Computed values

Within HSE06, Al₅GaPAs₂Sb₃ [Pm] (remark: doubtful: it includes the strain energy of another functional's geometry) is found to have a Ga₆PAs₂Sb₃–Al₆PAs₂Sb₃ mixing energy (Pm endmembers as reference) of 8.776 meV atom⁻¹.